Calculated properties

Formula; Symmetry; Case; Functional; Result
Nb4MoCN4; No. 160; -; PET-OMat-S (machine-learned potential); "polycrystalline shear modulus in the Voigt-Reuss-Hill approximation 81.71 GPa; Young's modulus E in the Hill approximation 219.7 GPa; elastic stiffness c11 307.4 GPa; elastic stiffness c12 149.3 GPa; elastic stiffness c13 224.4 GPa; elastic stiffness c33 370.3 GPa"
ordered Hf0.75Zr0.25O2; No. 115; (001)-plane biaxial strain: -1.2%; MS2; theoretical energy gap 4.71 eV
gadolinium(III) oxide; No. 115; -; HSE06; magnetization M 2.80 μB per atom
Fe3Co2Pd; No. 164; -; MACE-MPA-0 (machine-learned potential); bulk modulus B 190 GPa